Calculated properties

* Ta3Mo5 (I4/mmm), (100) slab, 11.2 Å thick: DFT-HSE06 (remark: doubtful: it includes the strain energy of another functional's geometry) surface energy per unit area 3.12 J/m2
* PdCuZnAl (P4mm), (110) slab, 8.6 Å thick: DFT-PBEsol surface energy per unit area 1.34 J/m2